r2SCAN+rVV10 gives the point defect Ta_Sb in stibnite (Sb2S3) (4c Wyckoff site, 5 S neighbors, mean distance 2.70 Å) a Ta–S nearest-neighbour bond length for charge -2 of 2.36 angstrom and a displacement of Ta from the lattice site in charge state -2 of 0.17 angstrom.
GGA-PBEsol predicts that wurtzite ZnO with Li on 4.17% of the cation sites and compensating vacancies on 2.08% of the O sites (no applied stress, one SQS realization with cell contents Zn46Li2O47, uniformly poled (one domain)) (remark: not checked against measurements) has an e33 of 1.20 C/m2, an e31 of -0.63 C/m2, an e15 of -0.47 C/m2 and an effective e31 of a clamped film of -1.24 C/m2.